Simulation summary

## third TS in the Mo-O bond-breaking reaction between HF2⁻(aq) and the MoO3 model cluster MoO2(OH)-OMoO2OH, 3 further explicit waters, etchant at 1 mol/L, a path on which the metal first binds the new group; at this point: Mo-O breaks
B3LYP-D4/C-PCM results
internuclear distance of the scissile Mo–O bond to the leaving group: 3.044 Å

## gas-phase ligand exchange MoO2(acac)2 + AlCl3 → MoO2(acac)Cl + Al(acac)Cl2, acac: acetylacetonate
ωB97X-D3(BJ) results
length of the first reactant's molybdenum–oxygen bond undergoing reaction: 2.00 Å
MBO(Mo–O) for the reacting bond in the first reactant: 0.95
net charge on the Mo atom in reactant 1 by Hirshfeld partitioning: 0.93 e
second reactant's reacting Al–Cl bond length: 2.07 Å
Al–Cl Mayer bond order in the second reactant (reacting bond): 1.27
Hirshfeld (stockholder) charge of aluminum in the second reactant: 0.54 e